Computed values

crystal; system; method; remark; result
cubic SrTiO3 (Pm-3m) with Mo on 3.7% of the Ti sites (6.2×10²⁰ cm⁻³); periodic array of neutral dopants, at the undoped r2SCAN lattice, site symmetry 4/mmm, no spin-orbit coupling; TASK on r2SCAN geometries; "not checked against measurements; another form is close in energy, and other methods may prefer it"; "calculated mean energy of the second-lowest majority-spin in-gap impurity band relative to the VBM 2.62 eV; calculated bottom of the second-lowest in-gap impurity band in the majority-spin channel, referenced to the valence band maximum 2.39 eV; calculated upper edge of the second-lowest majority-channel impurity band within the gap, above the valence-band edge 2.79 eV; filling of the second-lowest spin-majority impurity band within the gap 5 %; share on Mo of the second-lowest majority-spin impurity band in the gap 47 %; neighbor-atom character around Mo of the second-lowest in-gap impurity band in the majority-spin channel 10 %"
Cd-doped 4H-SiC (P6₃mc, 1.3×10²¹ cm⁻³, 2.78% of C sites substituted); periodic neutral impurity centers of 3m symmetry, hexagonal site with a first shell of 4 Si, pristine r2SCAN lattice vectors, non-SOC calculation; HSE06 on r2SCAN geometries; "not checked against measurements; another form is close in energy, and other methods may prefer it"; "calculated mean energy of the second-lowest majority-spin in-gap impurity band relative to the VBM 2.09 eV; calculated bottom of the second-lowest in-gap impurity band in the majority-spin channel, referenced to the valence band maximum 1.79 eV; calculated upper edge of the second-lowest majority-channel impurity band within the gap, above the valence-band edge 2.90 eV; filling of the second-lowest spin-majority impurity band within the gap 75 %; share on Cd of the second-lowest majority-spin impurity band in the gap 27 %; neighbor-atom character around Cd of the second-lowest in-gap impurity band in the majority-spin channel 29 %"